Simulation summary

| formula | symmetry | theory | electronic DOS in a window of about ±0.4 eV centered on the Fermi energy [states/eV per atom] | spin polarisation near the Fermi level [%] | maximum local spin moment [μ_B] |
|---|---|---|---|---|---|
| Fe5Al8 | I-43m | HSE06 hybrid DFT | 0.304 | -17.15 | 2.717 |